[rev-vdW-DF2] monoclinic Ge2ICl7 in Pm, #6: formation energy from the elements = -0.93 eV/atom
[r²SCAN+rVV10] tetragonal AcAuSb2 in P4/nmm, #129: formation energy from the elements = -0.84 eV/atom
[r2SCAN meta-GGA] trigonal NaVMoO6 in P3, #143, without spin polarization: formation energy from the elements = -2.29 eV/atom
[rev-vdW-DF2] Pb2OSe in P21/m: formation energy from the elements = -0.81 eV/atom
[r2SCAN meta-GGA] hexagonal Na3LuSi2O7 in P6_3/m, #176: formation energy from the elements = -2.90 eV/atom
[r²SCAN+rVV10] orthorhombic RbAgTe in Pmma, #51: formation energy from the elements = -0.68 eV/atom
[DFT (PBEsol)] tetragonal Na4Pt3 in P4/mmm, #123: formation energy from the elements = 0.23 eV/atom
[r²SCAN+rVV10] Pb2SnF6 in Pmc21: formation energy from the elements = -2.52 eV/atom
[r²SCAN+rVV10] monoclinic NbOI3 in C2, #5: formation energy from the elements = -1.21 eV/atom
[r²SCAN+D4] half-Heusler ZrRhBi: formation energy from the elements = -0.83 eV/atom
[r2SCAN meta-GGA] orthorhombic AgTaS3 in Cmcm, #63: formation energy from the elements = -0.80 eV/atom
[r²SCAN+D3] NaNH2 in C2: formation energy from the elements = -0.43 eV/atom; vs observed: NaNH2 (Fddd): formation enthalpy -123.8 kJ/mol (298.15 K)
[r2SCAN meta-GGA] LiMg2Pt2Sb2 in P-4m2: formation energy from the elements = -0.76 eV/atom
[r2SCAN meta-GGA] orthorhombic Na4Mg5Se5Cl4 in Pmn2_1, #31: formation energy from the elements = -1.70 eV/atom
[r2SCAN meta-GGA] trigonal KBaPt2P2 in P-3m1, #164: formation energy from the elements = -0.89 eV/atom
[r2SCAN meta-GGA] cubic K3AuS in Pm-3m, #221: formation energy from the elements = -0.72 eV/atom
[r2SCAN meta-GGA] orthorhombic La3CoN in Pnma, #62: formation energy from the elements = -0.60 eV/atom
[r²SCAN+rVV10] Li3VO4 in Pmn21: formation energy from the elements = -2.58 eV/atom
[r2SCAN meta-GGA] rhombohedral Li2Tm3PS4 in R3m, #160: formation energy from the elements = -2.06 eV/atom
[r²SCAN+rVV10] orthorhombic CsBiO2 in Pma2, #28: formation energy from the elements = -1.43 eV/atom
[r²SCAN+rVV10] LaBiO2Te in I41/amd: formation energy from the elements = -2.18 eV/atom
[r2SCAN meta-GGA] orthorhombic BaSrO2 in Pmmn, #59: formation energy from the elements = -2.85 eV/atom
[r²SCAN+rVV10] rhombohedral Cs4BeN2 in R-3m, #166, without spin polarization: formation energy from the elements = -0.11 eV/atom
[r²SCAN+U] cubic BaAgCoF6 in F-43m, #216: formation energy from the elements = -2.64 eV/atom
[r²SCAN+D4] monoclinic SbOF in P2_1/c, #14: formation energy from the elements = -1.93 eV/atom
[r²SCAN+rVV10] tetragonal LiHg2In2 in I4/mmm, #139: formation energy from the elements = -0.16 eV/atom
[r²SCAN+rVV10] orthorhombic CsGeBr3 in Pmc2_1, #26: formation energy from the elements = -1.24 eV/atom
[HSE06+D3] hexagonal MoSeS in P6_3mc, #186: formation energy from the elements = -0.86 eV/atom
[DFT (PBEsol)] cubic LiYRh4 in F-43m, #216: formation energy from the elements = -0.37 eV/atom
[r2SCAN meta-GGA] monoclinic WNiB2 in P2_1/m, #11: formation energy from the elements = -0.25 eV/atom
[r2SCAN meta-GGA] ScFeB2 in Pnma: formation energy from the elements = -0.59 eV/atom
[r²SCAN+rVV10] CrSeI in F-43m: formation energy from the elements = -0.73 eV/atom